DFT results

Calculations on NaSrAuHgAs2 [P21/m] with r2SCAN+rVV10 yield a shear modulus G of 26 GPa and an elastic modulus of 64 GPa.
Calculations on Ce3EuErN5 [Cm] with r2SCAN (remark: 4f moments left out) yield a magnetization M of 0.84 Bohr magnetons per atom.
Calculations on Ge3MoN4 [P-3m1] with r2SCAN yield a formation enthalpy of -0.24 eV/atom.
With r2SCAN, we obtain for ScFe2P [Fm-3m] a calculated electronic band gap of 0.66 eV.
With r2SCAN+U, we obtain for Li2Cu2O3 [P-1] a formation enthalpy of -1.37 eV/atom.
With HSE06, we obtain for CsCe(BO3)(CO3) [Cc] a calculated lowest direct bandgap of 3.06 eV.
With r2SCAN+U, we obtain for BaNi2SiO6 [P-6c2] a formation enthalpy of -2.08 eV/atom.
With r2SCAN+rVV10, we obtain for the (11-22) ordered Sr0.5Ca0.5AuAs surface [P-6m2] a workfunction of 3.80 eV.
With r2SCAN, we obtain for the (20-25) Ta3O surface [R-3c] a specific surface energy of 2.27 J/m².
With SCAN, we obtain for Ba3Sc2Cr2Si2O5 [I4/mmm] a calculated density of 4.91 g/cm3 and a density of states at the Fermi level of 0.05 per eV per atom.
Calculations on ZnRh2SnO6 [Cm] with r2SCAN+rVV10 yield a magnetization M of 0.00 Bohr magnetons per atom.
With HSE06 with spin-orbit coupling, we obtain for LiCdBi [Pnma] a HSE06 band gap including spin–orbit coupling of 0.00 eV and a signed inversion gap at the HSE06 level (positive if normal, negative if inverted) of -0.67 eV.
Calculations on Mn3MoN4 [I-43m] with r2SCAN yield a highest magnetic moment on any atom of 3.42 Bohr magnetons, a μ_0M_s of 0.00 T, an absolute spin polarisation at the Fermi level of 0.00 % and a min(E_non-FM) − E_FM of -98 meV per magnetic atom.
Calculations on the (01-12) ordered Mg0.5Zn0.5Se surface [P3m1] with r2SCAN yield a specific surface energy of 0.32 J/m².
Calculations on Sr2MoO5 [P2_12_12_1] with r2SCAN yield a volume of 13.8 A^3/atom.
Calculations on LaWO5 [P21/c] with r2SCAN+rVV10 yield a calculated density of 6.02 g/cm3, a ΔE vs. competing phases of 112 meV atom⁻¹ and a cohesion energy of 6.59 eV/atom.
Calculations on Os2HfGe [Fm-3m] with r2SCAN+rVV10 yield a magnetization M of 0.00 Bohr magnetons per atom.
With r2SCAN+rVV10, we obtain for delafossite CuRhO2 a formation enthalpy of -0.82 eV/atom.
With r2SCAN+rVV10, we obtain for BaWC2 [P1] a calculated density of 7.62 g/cm3, a ΔE vs. competing phases of 210 meV atom⁻¹, a cohesion energy of 6.46 eV/atom and a density of states at the Fermi level of 0.29 per eV per atom.
Calculations on ordered Sc0.5In0.5N [P3] with r2SCAN yield a magnetization M of 0.00 Bohr magnetons per atom.
Calculations on BiGeS4 [P2_12_12] with r2SCAN yield a magnetization M of 0.00 Bohr magnetons per atom.
With r2SCAN+U, we obtain for BaMgVF6 [P2_1/c] a formation enthalpy of -3.67 eV/atom.
Calculations on V3Te2Se [Pmma] with r2SCAN+rVV10 yield a formation enthalpy of -0.76 eV/atom.
With r2SCAN, we obtain for SrCaFe3RuSi4 [P4/nmm] a bulk modulus K of 83 GPa.
Calculations on ordered Ge0.5Si0.5 [P3_112] (no spin) with r2SCAN yield a formation enthalpy of 0.07 eV/atom.
Calculations on Cd3RhO6 [Ia-3] with r2SCAN yield a highest magnetic moment on any atom of 0.98 Bohr magnetons, a μ_0M_s of 0.00 T and a min(E_non-FM) − E_FM of -46 meV per magnetic atom.
With r2SCAN, we obtain for NbCrMnGaC2 [P-6m2] a highest magnetic moment on any atom of 2.43 Bohr magnetons, a μ_0M_s of 0.00 T, an absolute spin polarisation at the Fermi level of 0.00 % and a min(E_non-FM) − E_FM of -14 meV per magnetic atom.
With r2SCAN, we obtain for CuMgOF2 [Cc] a calculated density of 4.37 g/cm3, a ΔE vs. competing phases of 241 meV atom⁻¹ and a cohesion energy of 4.41 eV/atom.
With r2SCAN, we obtain for Fe3Ga2Te6 [P-3m1] a formation enthalpy of -0.12 eV/atom.
With r2SCAN, we obtain for TiCoRhIn [F-43m] a volume of 14.9 A^3/atom.
Calculations on gamma-Be2(BO3)F with r2SCAN yield a bulk modulus K of 132 GPa.
Calculations on CuScF6 [Cm] with r2SCAN+U yield a formation enthalpy of -2.88 eV/atom.